Computed values

## Ba₂NiO₆H₆ (P2₁/c)
r2SCAN+U results
bulk modulus B: 44 GPa

## Y3Ru2Ga (P4/mmm)
r2SCAN results
bulk modulus B: 97 GPa

## LaRh2SnP (P4/nmm)
r2SCAN results
bulk modulus B: 142 GPa

## Co₅NiMgO₁₂ (P1)
r2SCAN+U+rVV10 results
bulk modulus B: 100 GPa